Compound	Space group	System	Functional	Remark	Work function [eV]
Ti4AgZn	-	(110) film, about 8 Å thick, with Cu for the outermost Ag	GGA-PBEsol	doubtful: the cells may be in different spin or electronic states, so their differences needn't come from the stated change	3.95
Pt₂Au₃(101̄1) slab	R3̄m, no. 166	9.8 Å thick layer	GGA-PBEsol	-	5.48
BiSb₃SeTe₅	-	Pb_Sb (site 2 of 3) in a sheet, 1 of 6 replaced	r²SCAN	doubtful	5.23
Mg₄Rh₂PtAu(101̄0) slab	R3̄m, no. 166	5.1 Å thick layer	r2SCAN+SOC	-	3.97
V₄Cr₅(110) slab	I4/mmm, no. 139	18.3 Å thick layer	r²SCAN	-	4.89
NiSeS	R-3m	sheet, 2 layers	LDA	-	5.19
Hf₅Se₄(110) slab	I4/m, no. 87	21.9 Å thick layer	HSE12	-	3.40
CrNbCN(112̄0) slab	R3m, no. 160	6.1 Å thick layer	GGA-PBEsol	-	4.10
MoRuNi(010) slab	P2₁/m, no. 11	10.6 Å thick layer	r²SCAN	-	4.82
Ba₂PtGa(112̄0) slab	R3m, no. 160	6.7 Å thick layer	MVS	-	2.30
CoAl(112̄0) slab	P3m1, no. 156	4.0 Å thick layer	r²SCAN	-	4.27
Zr6AlAs2	-	(10-10) film, about 13 Å thick (on the ordered crystal's own axes), with Ti for the outermost Zr	r²SCAN	-	3.57
TiRuFeGe	F-43m	(110) surface, 10.4 Å film	LDA	-	4.66
TaPt2Si3	-	(010) film, about 9 Å thick (on the ordered crystal's own axes)	WC	-	4.11
TiPt2Zn2	C2/m	(001) surface, 13.3 Å film	r2SCAN+SOC	-	4.63
BaPtGa₃(100) slab	I4mm, no. 107	13.4 Å thick layer	r2SCAN+D3(BJ)+SOC	-	3.47
PtNi₃(112̄0) slab	R3̄m, no. 166	5.2 Å thick layer	r²SCAN	doubtful: the cell isn't fully relaxed	4.62
In₅Bi(101̄0) slab	R32, no. 155	9.9 Å thick layer	r²SCAN	doubtful: the cells may differ in a second way, such as a distortion that only some of them made, so their differences needn't come from the stated change	3.94
CaPdAs₂(001) slab	Cmcm, no. 63	9.3 Å thick layer	MS-B86bl	-	3.84
V₂In(110) slab	I4/mmm, no. 139	4.5 Å thick layer	LDA	-	4.77
Au₅Cu(010) slab	Cmmm, no. 65	12.2 Å thick layer	GGA-PBEsol	-	5.04
Mo₂Zn	-	(101̄0) slab, ~12 Å thick ({211} of the parent cubic lattice), outermost Mo replaced by W	r²SCAN	-	4.10
Ti₃Pd₃Ge₂Si(101̄0) slab	P6̄2m, no. 189	22.6 Å thick layer	LDA	-	4.01
La₂Fe₂P₂N(110) slab	C2/m, no. 12	3.5 Å thick layer	r2SCAN+rVV10	-	2.60
V2Mo3Cr4	P-3m1	(10-10) surface, 10.9 Å film	r2SCAN+rVV10	-	4.15
PdSnSe₃	-	2D form	GGA-PBEsol	-	5.08
CaSc₄Zn₅(101) slab	P4/mmm, no. 123	6.6 Å thick layer	LDA	-	3.50
Ti2CrCN2	Immm	(001) surface, 13.3 Å film	HSE06	-	3.21
Ni₅Ge	-	(100) slab, thickness ≈ 11 Å, Pd substituted for the outermost Ni	r²SCAN	doubtful	4.55
Ir3Zn7	C2/m	(100) surface, 20.0 Å film	HSE06	-	4.76
Sr₈Ca(001) slab	I4/mmm, no. 139	5.9 Å thick layer	GGA-PBEsol	-	2.41
WCr2	I4/mmm	(001) surface, 4.4 Å film	SCAN+rVV10	-	3.92